Within r²SCAN, Mn2Ga2Sn3Si2 (manganese gallium tin silicide) in I4/mmm, No. 139 is found to have a G-modulus of 42 GPa and a Young's modulus of 109 GPa.